First-principles data

Formula & Symmetry & Case & Functional & Remark & Result \\
\hline
Ca2Ni3AlSi4 & P-4m2, No. 115 & V_Si^{0} center (site 3 of 3), 30-atom cell, chemical potentials of the pure elements & HSE & doubtful: it includes the strain energy of another functional's geometry & formation energy E_f 1.70 eV \\
Pb3Sn2Se2Te3 & C2/m & - & HSE & - & calculated smallest direct gap 0.520 eV \\
K2PdS2 & Cmc21 & (010) surface, 17.2 Å film & r2SCAN+SOC & - & calculated smallest direct gap 0.856 eV \\
AgBiF4 & P4/mmm, No. 123 & - & HSE & - & cell volume per atom 15.5 Å³ per atom \\
CaY2In9 & P4/mmm, No. 123 & - & r²SCAN & - & a 4.637 Å; c-axis lattice parameter 13.87 Å \\
SrCu2O3 & Pmmn, No. 59 & - & HSE & - & DOS near EF (about ±0.4 eV) 0.235 states/eV per atom \\
VSn (10-10) & P6/mmm, No. 191 & 12.5 Å thin film & SCAN+rVV10 & - & DOS near EF (about ±0.2 eV) 0.661 states/eV per atom \\
Sr2PdAg3Sb4 & P-4m2 & - & r²SCAN & - & DOS near EF (about ±0.4 eV) 0.351 states/eV per atom \\
Ag2PbMnCl6 & R-3, No. 148 & - & GGA-PBEsol & - & net spin moment 0.50 Bohr magnetons per atom \\
TiV2MoSi2 & Pm, No. 6 & - & BEEF-vdW & - & cell volume per atom 14.1 Å³ per atom \\
FeRh4Si2 (0001) & R-3m, No. 166 & 13.3 Å thin film & HSE & - & net spin moment 0.71 Bohr magnetons per atom \\
Ba2Ir3O9 & I23, No. 197 & Sb_Ir center, 1 in every 6 substituted & HSE & - & DOS near EF (about ±0.4 eV) 0.192 states/eV per atom \\
HgZn3S4 & R3m, No. 160 & Hg_Zn^{0} center (site 2 of 6), 48 atoms/cell & HSE & - & average outward displacement of the defect's nearest neighbors 0.161 Å; maximum displacement of a host atom from its unrelaxed position 0.169 Å \\
Fe4Pt4Ni (100) & I4/mmm, No. 139 & 12.1 Å thin film & HISS & - & net spin moment 1.72 Bohr magnetons per atom \\
PuOBr (plutonium oxybromide) & P4/nmm, No. 129 & (100) surface plane, 10.1 Å thin film & HSE & - & ionization energy 4.41 eV \\
CsRh2As2 (101) & I4/mmm, No. 139 & 7.7 Å thin film & r²SCAN & - & DOS near EF (about ±0.2 eV) 0.699 states/eV per atom \\
Ga6AlSb7 & Imm2, No. 44 & Ge_Ga center (site 2 of 3), 1 in every 12 substituted & MACE-MPA-0 (machine-learned potential) & - & substitution energy E_sub 0.79 eV \\
Pd3Au & I4/mmm & - & r²SCAN & - & DOS near EF (about ±0.2 eV) 1.526 states/eV per atom; average electron speed at the Fermi level 2.376 10⁵ m/s \\
As2Se3 (arsenic selenide) & P-3m1, No. 164 & isolated sheet, layer number N = 1 & HSE06+D3 & - & electron affinity 4.44 eV \\
BaIrGe & P2_13, No. 198 & - & r2SCAN+D3(BJ)-ATM & - & DOS near EF (about ±0.4 eV) 0.580 states/eV per atom \\
Ti2As (001) & Pnma, No. 62 & 16.3 Å thin film & PET-MAD-S 1.6 (machine-learned potential) & - & surface energy per unit area 1.96 J m⁻² \\
Hf2SeTe3 & Pm, No. 6 & isolated sheet, layer number N = 1 & HSE06+D3(BJ) & doubtful & electron affinity 4.62 eV \\
Ti3Fe2Ga & P4/mmm & - & GGA-PBEsol & - & lowest optical phonon frequency at Γ (imaginary shown as negative) 96.62 1/cm \\
Ge2STe & Pmc2_1, No. 26 & Al_Ge center (next to 1 S), 1 in every 16 substituted & HSE & doubtful: it includes the strain energy of another functional's geometry & substitution energy E_sub -0.26 eV \\